Computed values

tetragonal GdLu₂Al₅O₁₂ [I4₁22, #98]
functional: r²SCAN+rVV10
remark: the magnetic order is undecided
magnetic moment per atom: 0.00 μB per atom

tetragonal Nb₂WB₂ [P4/mbm, #127]
functional: GGA-PBEsol
atomic volume: 12.1 Å3/atom